{"compound": "CdAlGaSe3Te", "space_group": "P1", "method": "DFT-HSE06", "remark": "doubtful: it includes the strain energy of another functional's geometry", "ΔE_mix vs. P1 CdGa₂Se₃Te and P1 CdAl₂Se₃Te [meV per atom]": 1.917}